DFT results

When CaIrAuGa2 (P4/nmm) is calculated with r²SCAN, the Ga 4p electron count per atom (filled states) is 2.4 and the Ga 4p-band center vs. E$_F$ (occupied states) is -3.42 eV. We ran r2SCAN+rVV10 on RbSnSbSe$_3$ (P2$_1$/m, monoclinic) and found that its Rb 4p electron count per atom (filled states) is 6.0, its band center ε_4p − E$_{VBM}$ of occupied Rb states is -11.71 eV, its Sn 5s electron count per atom (filled states) is 1.6, its band center ε_5s − E$_{VBM}$ of occupied Sn states is -6.41 eV, its Sn 5p electron count per atom (filled states) is 2.1 and its Sb 5s electron count per atom (filled states) is 2.0. We ran r²SCAN on SrCu2GeS4 (P3221) and found that its Cu 3d electron count per atom (filled states) is 9.8, its band center ε_3d − E$_{VBM}$ of occupied Cu states is -1.89 eV, its Ge 4s electron count per atom (filled states) is 1.2, its band center ε_4s − E$_{VBM}$ of occupied Ge states is -10.91 eV, its Ge 4p electron count per atom (filled states) is 2.2 and its S 3p electron count per atom (filled states) is 4.9. When Ba$_2$AuBi$_2$ (C2/m, monoclinic) is calculated with r2SCAN+rVV10, the Ba 5p electron count per atom (filled states) is 6.0, the Ba 5p-band center vs. E$_F$ (occupied states) is -14.11 eV, the Au 5d electron count per atom (filled states) is 9.8, the Au 5d-band center vs. E$_F$ (occupied states) is -4.74 eV, the Bi 6s electron count per atom (filled states) is 1.8 and the Bi 6s-band center vs. E$_F$ (occupied states) is -10.77 eV. When Sr$_3$Pd$_2$Al (P2$_1$/c, monoclinic) is calculated with r²SCAN, the Pd 4d electron count per atom (filled states) is 9.6, the Pd 4d-band center vs. E$_F$ (occupied states) is -3.06 eV, the Al 3p electron count per atom (filled states) is 2.5 and the Al 3p-band center vs. E$_F$ (occupied states) is -2.32 eV. When La$_2$Ni$_3$AgSn$_4$ (P-4m2, tetragonal) is calculated with r²SCAN, the Ag 4d electron count per atom (filled states) is 9.7, the Ag 4d-band center vs. E$_F$ (occupied states) is -5.40 eV, the Sn 5s electron count per atom (filled states) is 1.4, the Sn 5s-band center vs. E$_F$ (occupied states) is -7.67 eV, the Sn 5p electron count per atom (filled states) is 2.9 and the Sn 5p-band center vs. E$_F$ (occupied states) is -2.79 eV. We ran r2SCAN+U on La$_3$YCu$_2$O$_8$ (P4mm, tetragonal) and found that its Cu 3d electron count per atom (filled states) is 9.2, its band center ε_3d − E$_{VBM}$ of occupied Cu states is -3.87 eV, its O 2p electron count per atom (filled states) is 4.9 and its band center ε_2p − E$_{VBM}$ of occupied O states is -1.75 eV. When La$_2$Zn$_4$In$_3$Ga (P-4m2, tetragonal) is calculated with r²SCAN, the La 5d electron count per atom (filled states) is 2.4, the La 5d-band center vs. E$_F$ (occupied states) is -2.05 eV, the La 4f electron count per atom (filled states) is 0.1, the La 4f-band center vs. E$_F$ (occupied states) is -1.38 eV, the Zn 3d electron count per atom (filled states) is 9.9 and the Zn 3d-band center vs. E$_F$ (occupied states) is -7.56 eV. We ran r2SCAN+U on CeVF$_6$ (C2/m, monoclinic) and found that its Ce 5d electron count per atom (filled states) is 0.9, its band center ε_5d − E$_{VBM}$ of occupied Ce states is -6.16 eV, its Ce 4f electron count per atom (filled states) is 1.2, its band center ε_4f − E$_{VBM}$ of occupied Ce states is -0.31 eV, its V 3d electron count per atom (filled states) is 2.9 and its band center ε_3d − E$_{VBM}$ of occupied V states is -3.27 eV. When MgZnGeO$_4$ (P4$_1$22, tetragonal) is calculated with r²SCAN, the O 2p electron count per atom (filled states) is 5.2 and the band center ε_2p − E$_{VBM}$ of occupied O states is -2.74 eV. When TiPt2Zn2Ga (Pmc21) is calculated with r²SCAN, the Ti 3d electron count per atom (filled states) is 2.9, the Ti 3d-band center vs. E$_F$ (occupied states) is -2.24 eV, the Pt 5d electron count per atom (filled states) is 9.1, the Pt 5d-band center vs. E$_F$ (occupied states) is -4.03 eV, the Zn 3d electron count per atom (filled states) is 10 and the Zn 3d-band center vs. E$_F$ (occupied states) is -7.52 eV. When InF$_3$ (Cmcm, orthorhombic) is calculated with r²SCAN, the In 5s electron count per atom (filled states) is 0.4, the band center ε_5s − E$_{VBM}$ of occupied In states is -3.91 eV, the In 5p electron count per atom (filled states) is 0.5, the band center ε_5p − E$_{VBM}$ of occupied In states is -2.03 eV, the F 2p electron count per atom (filled states) is 5.6 and the band center ε_2p − E$_{VBM}$ of occupied F states is -0.98 eV. We ran r2SCAN+rVV10 on Cs$_3$BS$_3$ (P2$_1$/c, monoclinic) and found that its Cs 5p electron count per atom (filled states) is 6.0, its band center ε_5p − E$_{VBM}$ of occupied Cs states is -8.30 eV, its B 2p electron count per atom (filled states) is 2.3, its S 3p electron count per atom (filled states) is 4.9 and its band center ε_3p − E$_{VBM}$ of occupied S states is -1.69 eV. We ran r2SCAN+rVV10 on K$_3$TlS$_3$ (C2/m, monoclinic) and found that its K 3p electron count per atom (filled states) is 6.0, its band center ε_3p − E$_{VBM}$ of occupied K states is -12.88 eV, its Tl 6s electron count per atom (filled states) is 1.2, its band center ε_6s − E$_{VBM}$ of occupied Tl states is -6.00 eV, its Tl 6p electron count per atom (filled states) is 1.6 and its S 3p electron count per atom (filled states) is 5.0. We ran r²SCAN on SrPdAgSb$_2$ (P4/nmm, tetragonal) and found that its Pd 4d electron count per atom (filled states) is 9.4, its Pd 4d-band center vs. E$_F$ (occupied states) is -3.55 eV, its Ag 4d electron count per atom (filled states) is 9.9, its Ag 4d-band center vs. E$_F$ (occupied states) is -4.90 eV, its Sb 5s electron count per atom (filled states) is 1.7 and its Sb 5s-band center vs. E$_F$ (occupied states) is -9.52 eV. When FeNiAl2 (Fm-3m) is calculated with r²SCAN, the Fe 3d electron count per atom (filled states) is 7.1, the Fe 3d-band center vs. E$_F$ (occupied states) is -1.63 eV, the Ni 3d electron count per atom (filled states) is 8.9, the Ni 3d-band center vs. E$_F$ (occupied states) is -2.40 eV, the Al 3p electron count per atom (filled states) is 2.4 and the Al 3p-band center vs. E$_F$ (occupied states) is -4.22 eV. We ran r²SCAN on Cu$_3$O$_4$ (P2$_1$/c, monoclinic) and found that its Cu 3d electron count per atom (filled states) is 9.1, its Cu 3d-band center vs. E$_F$ (occupied states) is -3.33 eV, its O 2p electron count per atom (filled states) is 5.0 and its O 2p-band center vs. E$_F$ (occupied states) is -4.27 eV. When LaIr$_2$SnSb (P4/nmm, tetragonal) is calculated with r²SCAN, the La 5d electron count per atom (filled states) is 2.2, the La 5d-band center vs. E$_F$ (occupied states) is -2.64 eV, the La 4f electron count per atom (filled states) is 0.2, the La 4f-band center vs. E$_F$ (occupied states) is -1.91 eV, the Ir 5d electron count per atom (filled states) is 8.2 and the Ir 5d-band center vs. E$_F$ (occupied states) is -2.89 eV. We ran r²SCAN on Ti$_{13}$Si$_3$ (Pmm2, orthorhombic) and found that its Ti 3d electron count per atom (filled states) is 3.0, its Ti 3d-band center vs. E$_F$ (occupied states) is -1.36 eV, its Si 3p electron count per atom (filled states) is 3.3 and its Si 3p-band center vs. E$_F$ (occupied states) is -3.31 eV. We ran r²SCAN on Zn$_7$(SO$_4$)$_2$(OH)$_{10}$ (P-1, triclinic) and found that its Zn 3d electron count per atom (filled states) is 10, its band center ε_3d − E$_{VBM}$ of occupied Zn states is -4.20 eV, its H 1s electron count per atom (filled states) is 0.3, its band center ε_1s − E$_{VBM}$ of occupied H states is -6.29 eV, its S 3p electron count per atom (filled states) is 1.2 and its band center ε_3p − E$_{VBM}$ of occupied S states is -6.61 eV. We ran r2SCAN+rVV10 on CdBiSb (P3m1, trigonal) and found that its Sb 5s electron count per atom (filled states) is 1.8, its Sb 5s-band center vs. E$_F$ (occupied states) is -9.25 eV, its Sb 5p electron count per atom (filled states) is 3.6 and its Sb 5p-band center vs. E$_F$ (occupied states) is -2.87 eV. We ran r²SCAN on BiCuO$_2$ (C2/m, monoclinic) and found that its O 2p electron count per atom (filled states) is 5.1 and its band center ε_2p − E$_{VBM}$ of occupied O states is -3.77 eV. When C$_{15}$H$_{14}$N$_2$OS$_2$ (P-1, triclinic) is calculated with r2SCAN+rVV10, the C 2p electron count per atom (filled states) is 2.7, the band center ε_2p − E$_{VBM}$ of occupied C states is -5.28 eV, the H 1s electron count per atom (filled states) is 0.6, the band center ε_1s − E$_{VBM}$ of occupied H states is -6.36 eV, the O 2p electron count per atom (filled states) is 4.6 and the band center ε_2p − E$_{VBM}$ of occupied O states is -4.25 eV. We ran r²SCAN on NbRuRhGe (I-4m2, tetragonal) and found that its Nb 4d electron count per atom (filled states) is 4.1, its Nb 4d-band center vs. E$_F$ (occupied states) is -3.58 eV, its Ru 4d electron count per atom (filled states) is 7.4, its Ru 4d-band center vs. E$_F$ (occupied states) is -2.84 eV, its Rh 4d electron count per atom (filled states) is 8.3 and its Rh 4d-band center vs. E$_F$ (occupied states) is -3.36 eV. We ran r²SCAN on Ca$_2$LaCu$_4$Si$_4$ (Immm, orthorhombic) and found that its Si 3p electron count per atom (filled states) is 3.5 and its Si 3p-band center vs. E$_F$ (occupied states) is -2.70 eV. We ran r2SCAN+rVV10 on AcCuCl$_4$ (I4$_1$/a, tetragonal) and found that its Cu 3d electron count per atom (filled states) is 9.8, its band center ε_3d − E$_{VBM}$ of occupied Cu states is -0.47 eV, its Ac 6d electron count per atom (filled states) is 1.5, its Ac 5f electron count per atom (filled states) is 0.4, its band center ε_5f − E$_{VBM}$ of occupied Ac states is -3.96 eV and its Cl 3p electron count per atom (filled states) is 5.4. We ran r²SCAN on TlCd$_3$(CO$_3$)$_4$ (R32, rhombohedral) and found that its C 2p electron count per atom (filled states) is 1.4, its band center ε_2p − E$_{VBM}$ of occupied C states is -7.00 eV, its O 2p electron count per atom (filled states) is 4.8 and its band center ε_2p − E$_{VBM}$ of occupied O states is -4.29 eV. When C11H14BCoF4 (Cc) is calculated with r2SCAN+rVV10, the H 1s electron count per atom (filled states) is 0.6, the band center ε_1s − E$_{VBM}$ of occupied H states is -5.41 eV, the F 2p electron count per atom (filled states) is 5.6 and the band center ε_2p − E$_{VBM}$ of occupied F states is -4.19 eV. We ran r²SCAN on La5Co5Ga (Cmcm) and found that its La 5d electron count per atom (filled states) is 2.4, its La 5d-band center vs. E$_F$ (occupied states) is -1.85 eV, its La 4f electron count per atom (filled states) is 0.2, its La 4f-band center vs. E$_F$ (occupied states) is -1.38 eV, its Co 3d electron count per atom (filled states) is 7.8 and its Co 3d-band center vs. E$_F$ (occupied states) is -2.00 eV. When KTlBe$_2$Cl$_6$ (C2/c, monoclinic) is calculated with r2SCAN+rVV10, the K 3p electron count per atom (filled states) is 6.0, the band center ε_3p − E$_{VBM}$ of occupied K states is -11.60 eV, the Tl 6s electron count per atom (filled states) is 1.9, the band center ε_6s − E$_{VBM}$ of occupied Tl states is -2.46 eV, the Tl 6p electron count per atom (filled states) is 0.6 and the Cl 3p electron count per atom (filled states) is 5.4. When Mn$_2$Pd$_6$Sb (C2/m, monoclinic) is calculated with r²SCAN, the Sb 5p electron count per atom (filled states) is 3.5 and the Sb 5p-band center vs. E$_F$ (occupied states) is -4.61 eV. When CsRbRu$_2$S$_4$ (Cm, monoclinic) is calculated with r2SCAN+rVV10, the S 3p electron count per atom (filled states) is 4.6 and the band center ε_3p − E$_{VBM}$ of occupied S states is -3.76 eV.